crystal; symmetry; method; heat of formation [eV/atom]
BrCSc₂; R3m; r2SCAN; -1.2
Ba₂KOSb; P4/mmm; r2SCAN+rVV10; -1.8
CrO₃V; P6₃/mmc; r2SCAN+U; -2.3
As₂FeMgNa; P3m1; r2SCAN; -0.4